Calculated properties

Compound	Symmetry	Method	Theoretical electronic band gap of a single layer [eV]
CaHAsO4·H2O	Pbcn	DFT-HSE06	6.58
Ca3MgI8	R-3m	DFT-HSE06	4.43
SrTeO3·H2O	P21/c	DFT-HSE06	5.55
C4H6CdN8S2	P21/c	DFT-HSE06	4.26
AlBS3	Cmc21	DFT-HSE06	3.26
Bi2SnSe4	R-3m	DFT-HSE06	0.99
Ca2In2S5	P-3m1	DFT-HSE06	1.91
KNbOBr4	C2	DFT-HSE06	2.75